DFT results

| compound | symmetry | system | theory | remark | result |
|---|---|---|---|---|---|
| Li₁₅PdTe₈ | P4₂/mcm, #132 | - | r2SCAN | - | V/N 23.1 A^3/atom |
| PdGeAs₂ | R3̄, #148 | - | r2SCAN+rVV10 | - | magnetic moment 0.00 μB/atom |
| Th₅Ir₂H₈O₆ | I4/mmm, #139 | - | r2SCAN+rVV10 | - | crystallographic density Dx 11.29 g/cc; energy above the lowest-energy combination of other phases 33 meV per atom; energy of cohesion 6.04 eV atom⁻¹; DOS at the Fermi level 0.21 per eV per atom |
| InAl3O6 | Pca21 | - | r2SCAN | - | calculated band gap 3.74 eV |
| Cu₂Mn₄WTe₈ | P4̄2m, #111 | - | r2SCAN+rVV10 | - | enthalpy of formation -0.31 eV atom⁻¹ |
| CuNiCoFeO4 | P21/m | - | r2SCAN+U | - | enthalpy of formation -1.24 eV atom⁻¹ |
| TiTa₂N₂ | R3̄m, #166 | - | r2SCAN | - | enthalpy of formation -1.34 eV atom⁻¹ |
| ScBe₄C₂N | R3m, #160 | (112̄0) face | r2SCAN | - | surface energy σ 2.27 J m-2 |
| CaCdVO₃Te | P1, #1 | - | r2SCAN | - | crystallographic density Dx 4.92 g/cc; energy above the lowest-energy combination of other phases 170 meV per atom; energy of cohesion 4.81 eV atom⁻¹ |
| TlFeO(CO₃) | P6₃/m, #176 | - | r2SCAN+U | - | maximum local magnetic moment 3.80 μ_B; μ_0M_s 0.00 T; energy change from FM to the most stable non-FM ordering -115 meV per magnetic atom |
| L12 Pd₃Sn | - | - | r2SCAN | - | crystallographic density Dx 11.35 g/cc; energy above the lowest-energy combination of other phases -41 meV per atom; energy of cohesion 4.39 eV atom⁻¹; DOS at the Fermi level 0.21 per eV per atom |
| Ti₁₁MnO₄ | P6₃/mmc, #194 | - | r2SCAN | - | magnetic moment 0.00 μB/atom |
| CuCd4O5 | C2/m | - | r2SCAN+U | - | enthalpy of formation -1.13 eV atom⁻¹ |
| Cs4WS5 | P21/m | - | GW (G0W0@HSE06) | - | calculated band gap 2.31 eV |
| GaTiN2 | Amm2 | no spin | r2SCAN | - | crystallographic density Dx 5.67 g/cc; energy of cohesion 5.41 eV atom⁻¹; DOS at the Fermi level 0.223 per eV per atom |
| HgSn₈ | R3̄m, #166 | start: HSE06 | G0W0@HSE06 with spin-orbit coupling | - | G0W0 class margin 0.11 eV; signed inversion gap at the G0W0 level (negative when bands are inverted) -0.38 eV; lasting inversion energy E_inv at the G_0W_0 level 0.00 eV |
| Fe₅CoGa₂ | Pn3̄m, #224 | - | r2SCAN | - | V/N 12.0 A^3/atom |
| Al2RuMoSe6 | P-1 | no spin | r2SCAN+rVV10 | - | enthalpy of formation -0.57 eV atom⁻¹ |
| La4GdO7 | R-3m | - | r2SCAN | the magnetic order is undecided | maximum local magnetic moment 7.12 μ_B; μ_0M_s 0.47 T; energy change from FM to the most stable non-FM ordering 0.0 meV per magnetic atom |
| In₃SnGeBiAs₂ | R3m, #160 | (112̄3) face | r2SCAN | - | surface energy σ 0.54 J m-2 |
| Ge₃ReO₈ | Pmn2₁, #31 | (010) face | r2SCAN | perhaps lowered by a distortion | surface energy σ 1.04 J m-2 |
| Sr₄HfSiO₈ | Cmmm, #65 | - | r2SCAN | - | magnetic moment 0.00 μB/atom |
| BaGa2TiO6 | P1 | - | r2SCAN | - | magnetic moment 0.00 μB/atom |
| SrMnO₂(SO₄) | P1̄, #2 | - | r2SCAN+U | - | V/N 12.8 A^3/atom |